r2SCAN run on La2ScRhZn2 (I4/mmm) (remark: doubtful: the cell and its end members may not have kept one structure) finished: energy of mixing from Sc3RhZn2 and La3RhZn2 in the P4/mmm structure = 78.50 meV/atom
SG4 run on intermetallic La5ScRh2Zn4 (I4mm) (remark: doubtful: the cell and its end members may not have kept one structure) finished: energy of mixing from Sc3RhZn2 and La3RhZn2 in the P4/mmm structure = 30.32 meV/atom